Compound & System & Functional & Remark & Result \\
\hline
amorphous InGaZnO4 of low density (4.75 g/cm³) & O atom (bonded to 1 In, 2 Ga and 1 Zn at 1.86 to 2.41 Å), defect-free, quenched sample 6 & r2SCAN & such values missed their lab check; a learned potential made the glass & ¹⁷O quadrupole coupling C_Q (eQV_zz/h) 2.81 MHz; EFG asymmetry parameter η 0.32 \\
amorphous InZnO_x (In/Zn = 1/3) & O atom (of a hydroxyl; neighbours Zn at 1.95 Å (which has 4 O), Zn at 1.98 Å (4 O), In at 2.28 Å (4 O); H at 1.030 Å; 1.03 Å from the defect) at interstitial H (charge -1; as a hydroxyl; nearest metals Zn at 2.3 Å, Zn at 2.3 Å, Zn at 2.4 Å, Zn at 2.5 Å and Zn at 2.7 Å) & HSE06 on r²SCAN geometries & such values missed their lab check; a learned potential made the glass; it may ionize in a larger cell; metals trap two of the electrons, and in HSE06 such forms are almost never as stable as charge +1; includes a lasting rearrangement of the glass & ¹⁷O quadrupole coupling C_Q (eQV_zz/h) -3.22 MHz; EFG asymmetry parameter η 0.11 \\
amorphous In-Ga-Zn oxide (In:Ga:Zn = 4:2:3) & O atom (bonded to 3 In and 1 Ga; 3.40 Å from the defect) at an O vacancy holding one H (charge -1; as H on metal; the missing O was bonded to 1 In, 1 Ga and 2 Zn; nearest metals In at 1.4 Å, In at 2.1 Å, In at 2.1 Å, Zn at 3.0 Å and Ga at 3.4 Å) & r2SCAN & such values missed their lab check; a learned potential made the glass; metals trap two of the electrons, and in HSE06 such forms are almost never as stable as charge +1; the sign means little, as η is near 1 & ¹⁷O quadrupole coupling C_Q (eQV_zz/h) -1.45 MHz; EFG asymmetry parameter η 0.90 \\
a-InGaZnO (In:Ga:Zn = 1:3:2) & O atom (bonded to 2 Ga and 1 Zn at 1.85 to 2.01 Å), melt-quench model no. 5, without defects & r²SCAN with semicore states & such values missed their lab check; a learned potential made the glass & ¹⁷O quadrupole coupling C_Q (eQV_zz/h) 3.99 MHz \\